First-principles data

Task: estimate the r2SCAN meta-GGA result for orthorhombic CdZn₄Be₃Se₈ (Cmm2).
Answer: theoretical density 5.05 g cm⁻³, E_hull (compound itself excluded from the hull) 35 meV/atom and atomisation energy per atom 3.25 eV atom⁻¹

Q: What does r2SCAN meta-GGA give for monoclinic Mo₄PdAuN₂ (P2/m)?
A: The theoretical density is 11.42 g cm⁻³, the atomisation energy per atom is 5.21 eV atom⁻¹ and the density of states at the Fermi energy is 0.491 per eV per atom.

Task: estimate the r²SCAN+rVV10 result for tetragonal ScTiSb (P4/nmm).
Answer: theoretical density 5.72 g cm⁻³, E_hull (compound itself excluded from the hull) -25 meV/atom, atomisation energy per atom 4.81 eV atom⁻¹ and density of states at the Fermi energy 0.73 per eV per atom

Task: estimate the r2SCAN meta-GGA result for orthorhombic KMg₄P₃ (Cmcm).
Answer: theoretical density 2.11 g cm⁻³, E_hull (compound itself excluded from the hull) -11 meV/atom and atomisation energy per atom 3.06 eV atom⁻¹

Task: estimate the r2SCAN meta-GGA result for Zr3Sn2C2 (R-3m).
Answer: theoretical density 7.17 g cm⁻³, atomisation energy per atom 6.27 eV atom⁻¹ and density of states at the Fermi energy 0.27 per eV per atom

Q: What does r2SCAN meta-GGA give for tetragonal Au₂Ti₆N₅ (P4/mmm)?
A: The theoretical density is 7.98 g cm⁻³, the E_hull (compound itself excluded from the hull) is 161 meV/atom, the atomisation energy per atom is 5.98 eV atom⁻¹ and the density of states at the Fermi energy is 0.49 per eV per atom.

Q: What does r2SCAN meta-GGA give for cubic Co₂Ni₂BeSi₃ (Pn3̄m)?
A: The theoretical density is 6.70 g cm⁻³, the E_hull (compound itself excluded from the hull) is 128 meV/atom, the atomisation energy per atom is 4.94 eV atom⁻¹ and the density of states at the Fermi energy is 0.49 per eV per atom.

Task: estimate the r²SCAN+U result for orthorhombic VO₂ (Cmcm).
Answer: theoretical density 3.86 g cm⁻³
Experimentally, VO2 (P21/c) has a density of 4.65 g/cm³ (specific gravity).

Task: estimate the r2SCAN meta-GGA result for ScGa3Al2 (P-3m1).
Answer: theoretical density 5.09 g cm⁻³, E_hull (compound itself excluded from the hull) 34 meV/atom, atomisation energy per atom 3.60 eV atom⁻¹ and density of states at the Fermi energy 0.31 per eV per atom

Task: estimate the r2SCAN meta-GGA result for monoclinic TiV₅C₆ (C2/m).
Answer: theoretical density 5.71 g cm⁻³, E_hull (compound itself excluded from the hull) 60 meV/atom, atomisation energy per atom 6.75 eV atom⁻¹ and density of states at the Fermi energy 0.51 per eV per atom

Task: estimate the r²SCAN+rVV10 result for rhombohedral InMo₃Re₃Te₆Se₂ (R3).
Answer: theoretical density 8.68 g cm⁻³, E_hull (compound itself excluded from the hull) 43 meV/atom and atomisation energy per atom 4.65 eV atom⁻¹

Q: What does r²SCAN+rVV10 give for Li2MgSnSe4 (I-42m)?
A: The theoretical density is 3.90 g cm⁻³, the E_hull (compound itself excluded from the hull) is 5 meV/atom and the atomisation energy per atom is 3.50 eV atom⁻¹.
Measurements on Li2MgSnSe4 (orthorhombic) find a density of 3.867 g/cm³ (calculated from X-ray cell).

Q: What does r²SCAN+rVV10 give for monoclinic Ba₂ZrTiS₆ (P2₁/c)?
A: The theoretical density is 4.30 g cm⁻³, the E_hull (compound itself excluded from the hull) is 23 meV/atom and the atomisation energy per atom is 5.41 eV atom⁻¹.

Task: estimate the r²SCAN+rVV10 result for hexagonal ordered WTe₀.₅Se₁.₅ (P6₃/mmc).
Answer: theoretical density 9.20 g cm⁻³, E_hull (compound itself excluded from the hull) 19 meV/atom and atomisation energy per atom 5.04 eV atom⁻¹

Task: estimate the LAK result for rhombohedral ordered Sr₂Ge₀.₅Si₀.₅ (R3̄m).
Answer: theoretical density 3.31 g cm⁻³ and E_hull (compound itself excluded from the hull) 0 meV/atom

Task: estimate the r2SCAN meta-GGA result for Sr3BiN (Pm-3m).
Answer: theoretical density 5.66 g cm⁻³, E_hull (compound itself excluded from the hull) -167 meV/atom and atomisation energy per atom 3.56 eV atom⁻¹

Q: What does r2SCAN meta-GGA give for rhombohedral CsZr₆C₄Sb₃ (R3̄m)?
A: The theoretical density is 5.97 g cm⁻³, the E_hull (compound itself excluded from the hull) is 5 meV/atom, the atomisation energy per atom is 6.11 eV atom⁻¹ and the density of states at the Fermi energy is 0.13 per eV per atom.

Q: What does r2SCAN meta-GGA give for trigonal TiTaW₂C₄ (P3̄m1)?
A: The theoretical density is 12.86 g cm⁻³, the E_hull (compound itself excluded from the hull) is 118 meV/atom, the atomisation energy per atom is 7.80 eV atom⁻¹ and the density of states at the Fermi energy is 0.39 per eV per atom.

Q: What does r2SCAN meta-GGA give for NaCl-type HfO?
A: The theoretical density is 13.70 g cm⁻³, the atomisation energy per atom is 6.71 eV atom⁻¹ and the density of states at the Fermi energy is 0.447 per eV per atom.

Q: What does r²SCAN+rVV10 give for scheelite-type CaZnF₄?
A: The theoretical density is 4.03 g cm⁻³ and the atomisation energy per atom is 4.68 eV atom⁻¹.

Task: estimate the r²SCAN+rVV10 result for tetragonal Li₃AsSe₄ (I4̄2m).
Answer: theoretical density 3.64 g cm⁻³, E_hull (compound itself excluded from the hull) 35 meV/atom and atomisation energy per atom 3.16 eV atom⁻¹

Task: estimate the r2SCAN meta-GGA result for rhombohedral Sc₂Hf₅Nb₃C₁₀ (R3̄m).
Answer: theoretical density 9.50 g cm⁻³, atomisation energy per atom 7.68 eV atom⁻¹ and density of states at the Fermi energy 0.15 per eV per atom

Q: What does r2SCAN meta-GGA give for monoclinic AgCu₅Pt₆O₁₂ (P2/m)?
A: The theoretical density is 10.22 g cm⁻³, the E_hull (compound itself excluded from the hull) is 24 meV/atom, the atomisation energy per atom is 4.39 eV atom⁻¹ and the density of states at the Fermi energy is 0.04 per eV per atom.

Q: What does r²SCAN+rVV10 give for Ba2SrAs2 (P21/c)?
A: The theoretical density is 4.18 g cm⁻³, the E_hull (compound itself excluded from the hull) is 65 meV/atom and the atomisation energy per atom is 3.79 eV atom⁻¹.